Calculated properties

* Hg3PI3 (Pm): r²SCAN+rVV10 number of 5d electrons per mercury atom in filled states 9.9, occupied Hg 5d band center relative to the valence band maximum -6.37 eV, number of 3p electrons per phosphorus atom in filled states 4.1, occupied P 3p band center relative to the valence band maximum -2.65 eV, number of 5p electrons per iodine atom in filled states 5.5, occupied I 5p band center relative to the valence band maximum -1.60 eV
* Ca5Au2In (I4/mcm): r2SCAN number of 5d electrons per gold atom in filled states 9.8, EF-referenced center of mass of the occupied Au 5d partial DOS -4.94 eV, number of 5s electrons per indium atom in filled states 1.7, EF-referenced center of mass of the occupied In 5s partial DOS -5.32 eV, number of 5p electrons per indium atom in filled states 3.7, EF-referenced center of mass of the occupied In 5p partial DOS -1.21 eV
* Li4Ga3Si3O12Br (P-43n): r2SCAN number of 4s electrons per gallium atom in filled states 0.5, occupied Ga 4s band center relative to the valence band maximum -6.18 eV, number of 4p electrons per gallium atom in filled states 0.8, occupied Ga 4p band center relative to the valence band maximum -3.79 eV, number of 3p electrons per silicon atom in filled states 0.9, occupied Si 3p band center relative to the valence band maximum -4.00 eV
* C3H5N3O4S (P-1): r²SCAN+rVV10 number of 2p electrons per carbon atom in filled states 2.3, occupied C 2p band center relative to the valence band maximum -5.17 eV, number of 1s electrons per hydrogen atom in filled states 0.6, occupied H 1s band center relative to the valence band maximum -5.89 eV, number of 2p electrons per oxygen atom in filled states 4.6, occupied O 2p band center relative to the valence band maximum -3.39 eV
* LiTlZrF6 (P-31c): r2SCAN number of 6s electrons per thallium atom in filled states 1.9, occupied Tl 6s band center relative to the valence band maximum -1.21 eV, number of 6p electrons per thallium atom in filled states 0.3, occupied Tl 6p band center relative to the valence band maximum -3.05 eV, number of 4d electrons per zirconium atom in filled states 1.5, occupied Zr 4d band center relative to the valence band maximum -3.79 eV
* La2PtAg (P4/mmm): r2SCAN number of 5d electrons per lanthanum atom in filled states 2.2, EF-referenced center of mass of the occupied La 5d partial DOS -2.34 eV, number of 4f electrons per lanthanum atom in filled states 0.2, EF-referenced center of mass of the occupied La 4f partial DOS -2.08 eV, number of 5d electrons per platinum atom in filled states 8.9, EF-referenced center of mass of the occupied Pt 5d partial DOS -3.38 eV
* La2Ni2Ge (C2/c): r2SCAN number of 5d electrons per lanthanum atom in filled states 2.3, EF-referenced center of mass of the occupied La 5d partial DOS -2.45 eV, number of 4f electrons per lanthanum atom in filled states 0.2, EF-referenced center of mass of the occupied La 4f partial DOS -1.70 eV, number of 3d electrons per nickel atom in filled states 8.9, EF-referenced center of mass of the occupied Ni 3d partial DOS -1.96 eV
* Tl2Sc2NpS6 (C2/m): r²SCAN+rVV10 number of 6s electrons per thallium atom in filled states 1.9, occupied Tl 6s band center relative to the valence band maximum -4.07 eV, number of 6p electrons per thallium atom in filled states 0.9, number of 3d electrons per scandium atom in filled states 1.6, number of 6d electrons per neptunium atom in filled states 2.4, number of 5f electrons per neptunium atom in filled states 3.9
* YbZn13 (Fm-3c): r2SCAN number of 5d electrons per ytterbium atom in filled states 2.8, EF-referenced center of mass of the occupied Yb 5d partial DOS -3.31 eV, number of 4f electrons per ytterbium atom in filled states 13.8, EF-referenced center of mass of the occupied Yb 4f partial DOS -0.37 eV, number of 3d electrons per zinc atom in filled states 10, EF-referenced center of mass of the occupied Zn 3d partial DOS -8.14 eV
* Ra4AcIr3O12 (C2/m): r2SCAN number of 6d electrons per actinium atom in filled states 1.4, occupied Ac 6d band center relative to the valence band maximum -3.85 eV, number of 5f electrons per actinium atom in filled states 0.6, occupied Ac 5f band center relative to the valence band maximum -3.14 eV, number of 5d electrons per iridium atom in filled states 6.6, occupied Ir 5d band center relative to the valence band maximum -4.09 eV
* PbGa2Br2Cl2 (C2/m): r²SCAN+rVV10 number of 4p electrons per bromine atom in filled states 5.3, occupied Br 4p band center relative to the valence band maximum -2.36 eV, number of 3p electrons per chlorine atom in filled states 5.4, occupied Cl 3p band center relative to the valence band maximum -2.68 eV
* La2AuGaSe5 (Cmc21): r²SCAN+rVV10 number of 5d electrons per lanthanum atom in filled states 1.8, number of 4f electrons per lanthanum atom in filled states 0.2, occupied La 4f band center relative to the valence band maximum -1.58 eV, number of 5d electrons per gold atom in filled states 9.6, occupied Au 5d band center relative to the valence band maximum -3.73 eV, number of 4s electrons per gallium atom in filled states 1.1
* La3Ni2Pd2Ge4 (Immm): r2SCAN number of 4d electrons per palladium atom in filled states 9.3, EF-referenced center of mass of the occupied Pd 4d partial DOS -3.37 eV, number of 4s electrons per germanium atom in filled states 1.4, EF-referenced center of mass of the occupied Ge 4s partial DOS -8.80 eV, number of 4p electrons per germanium atom in filled states 3.0, EF-referenced center of mass of the occupied Ge 4p partial DOS -2.77 eV
* Cu2GaAlS4 (I-4): r2SCAN number of 3d electrons per copper atom in filled states 9.8, occupied Cu 3d band center relative to the valence band maximum -1.67 eV, number of 4s electrons per gallium atom in filled states 1.0, occupied Ga 4s band center relative to the valence band maximum -8.62 eV, number of 4p electrons per gallium atom in filled states 1.7, number of 3p electrons per aluminum atom in filled states 1.6
* RbGeI3 (Pna21): r²SCAN+rVV10 number of 4p electrons per rubidium atom in filled states 6.0, occupied Rb 4p band center relative to the valence band maximum -10.85 eV, number of 4s electrons per germanium atom in filled states 1.9, occupied Ge 4s band center relative to the valence band maximum -6.96 eV, number of 4p electrons per germanium atom in filled states 2.0, number of 5p electrons per iodine atom in filled states 5.3
* Ti4NbNi (P4/mmm): r2SCAN number of 3d electrons per titanium atom in filled states 2.9, EF-referenced center of mass of the occupied Ti 3d partial DOS -1.42 eV, number of 4d electrons per niobium atom in filled states 4.4, EF-referenced center of mass of the occupied Nb 4d partial DOS -1.74 eV, number of 3d electrons per nickel atom in filled states 8.8, EF-referenced center of mass of the occupied Ni 3d partial DOS -2.54 eV
* ScCrP (P-62m): r2SCAN number of 3d electrons per scandium atom in filled states 2.0, EF-referenced center of mass of the occupied Sc 3d partial DOS -2.66 eV, number of 3d electrons per chromium atom in filled states 5.2, EF-referenced center of mass of the occupied Cr 3d partial DOS -2.27 eV, number of 3p electrons per phosphorus atom in filled states 3.9, EF-referenced center of mass of the occupied P 3p partial DOS -4.51 eV
* LaAgAl2Si (I4mm): r2SCAN number of 3p electrons per aluminum atom in filled states 2.1, EF-referenced center of mass of the occupied Al 3p partial DOS -3.70 eV, number of 3p electrons per silicon atom in filled states 2.9, EF-referenced center of mass of the occupied Si 3p partial DOS -3.48 eV
* Cu2Zn3(AsO4)4 (P1): r2SCAN number of 4p electrons per arsenic atom in filled states 1.2, occupied As 4p band center relative to the valence band maximum -4.82 eV, number of 2p electrons per oxygen atom in filled states 5.0, occupied O 2p band center relative to the valence band maximum -2.76 eV
* Al2AmBr8 (P2/c): r²SCAN+rVV10 number of 3p electrons per aluminum atom in filled states 1.5, number of 6d electrons per americium atom in filled states 1.2, number of 5f electrons per americium atom in filled states 7.0, occupied Am 5f band center relative to the valence band maximum -0.09 eV, number of 4p electrons per bromine atom in filled states 5.3, occupied Br 4p band center relative to the valence band maximum -4.49 eV
* CaRhGe3 (Cmmm): r2SCAN number of 4d electrons per rhodium atom in filled states 8.5, EF-referenced center of mass of the occupied Rh 4d partial DOS -2.98 eV, number of 4s electrons per germanium atom in filled states 1.5, EF-referenced center of mass of the occupied Ge 4s partial DOS -8.77 eV, number of 4p electrons per germanium atom in filled states 2.9, EF-referenced center of mass of the occupied Ge 4p partial DOS -3.23 eV
* SrNpO2(SeO3)2 (P-1): r²SCAN+U number of 6d electrons per neptunium atom in filled states 1.6, occupied Np 6d band center relative to the valence band maximum -3.59 eV, number of 5f electrons per neptunium atom in filled states 3.7, occupied Np 5f band center relative to the valence band maximum -1.64 eV, number of 4p electrons per selenium atom in filled states 2.1, occupied Se 4p band center relative to the valence band maximum -4.52 eV
* LiGaCl4 (lithium tetrachlorogallate) (P21/c): r2SCAN number of 4s electrons per gallium atom in filled states 0.9, occupied Ga 4s band center relative to the valence band maximum -7.28 eV, number of 4p electrons per gallium atom in filled states 1.5, number of 3p electrons per chlorine atom in filled states 5.5, occupied Cl 3p band center relative to the valence band maximum -1.21 eV
* Tb3Mn3Ga2Si (P-62m): r2SCAN number of 5d electrons per terbium atom in filled states 2.2, EF-referenced center of mass of the occupied Tb 5d partial DOS -2.05 eV, number of 3d electrons per manganese atom in filled states 5.5, EF-referenced center of mass of the occupied Mn 3d partial DOS -3.30 eV, number of 4s electrons per gallium atom in filled states 1.2, EF-referenced center of mass of the occupied Ga 4s partial DOS -6.35 eV
* Y3BiO6 (Cmc21): r2SCAN number of 2p electrons per oxygen atom in filled states 5.0, occupied O 2p band center relative to the valence band maximum -2.69 eV
* TlAuPSe2S (C2/m): r²SCAN+rVV10 number of 6s electrons per thallium atom in filled states 2.0, occupied Tl 6s band center relative to the valence band maximum -4.41 eV, number of 6p electrons per thallium atom in filled states 1.0, number of 5d electrons per gold atom in filled states 9.6, occupied Au 5d band center relative to the valence band maximum -3.40 eV, number of 3p electrons per phosphorus atom in filled states 3.0
* CuNi3O6 (Cmmm): r²SCAN+U number of 3d electrons per copper atom in filled states 9.2, EF-referenced center of mass of the occupied Cu 3d partial DOS -3.51 eV, number of 3d electrons per nickel atom in filled states 8.1, EF-referenced center of mass of the occupied Ni 3d partial DOS -3.59 eV, number of 2p electrons per oxygen atom in filled states 4.9, EF-referenced center of mass of the occupied O 2p partial DOS -3.86 eV
* KAuTe (P63/mmc): r²SCAN+rVV10 number of 5p electrons per tellurium atom in filled states 4.8, EF-referenced center of mass of the occupied Te 5p partial DOS -3.18 eV
* Zr2Pt2GaSb (I-42d): r2SCAN number of 4d electrons per zirconium atom in filled states 3.0, occupied Zr 4d band center relative to the valence band maximum -2.27 eV, number of 5d electrons per platinum atom in filled states 8.8, occupied Pt 5d band center relative to the valence band maximum -3.88 eV, number of 4s electrons per gallium atom in filled states 1.2, occupied Ga 4s band center relative to the valence band maximum -6.20 eV
* Ag2ZrSe3 (P1): r2SCAN number of 4d electrons per silver atom in filled states 9.8, occupied Ag 4d band center relative to the valence band maximum -3.66 eV, number of 4d electrons per zirconium atom in filled states 2.6, number of 4p electrons per selenium atom in filled states 4.7, occupied Se 4p band center relative to the valence band maximum -2.71 eV
* MgIrGe (P-62m): r2SCAN number of 5d electrons per iridium atom in filled states 8.3, EF-referenced center of mass of the occupied Ir 5d partial DOS -3.06 eV, number of 4s electrons per germanium atom in filled states 1.5, EF-referenced center of mass of the occupied Ge 4s partial DOS -9.78 eV, number of 4p electrons per germanium atom in filled states 3.4, EF-referenced center of mass of the occupied Ge 4p partial DOS -4.10 eV
* ordered Cs2Ga2.5Al0.5 (C2): r2SCAN number of 3p electrons per aluminum atom in filled states 2.2, occupied Al 3p band center relative to the valence band maximum -2.85 eV